First-principles data

Calculations on melt-quenched amorphous Ta0.43Al0.23Zr0.18Hf0.16Ox with r2SCAN+rVV10 (remark: a learned potential made the glass) yield a harmonic lattice specific heat C_V at 500 K of 0.416 J/(g K) and a harmonic lattice specific heat C_V at 600 K of 0.432 J/(g K). Calculations on amorphous Ge39Si15Se46 with r2SCAN+D3 (remark: a learned potential made the glass) yield a form. energy of -0.133 eV atom⁻¹.